compound & method & remark & standard deviation of the ε(+1/-1) transition level across defect sites [eV] & standard deviation over sites of the (+1/-1) transition level above the valence band maximum [eV] \\
\hline
substitutional N at the O site in a-InGaZnO with In:Ga:Zn = 2:2:1 & HSE06 hybrid DFT & a learned potential made the glass; not checked against measurements, and a related check on crystals missed & 0.20 & 0.22 \\